Calculated properties

Q: What does r2SCAN+rVV10 give for the reaction O-H* + In(NMe2)3 → O-In(NMe2)2* + HNMe2 (first ligand exchange) on amorphous InGaZnO4 with 6.9 OH per nm² (1.16 nm² cell) (remark: one patch of a glass that a learned potential made)?
A: The final-state In–O bond length (new bond) is 2.17 Å.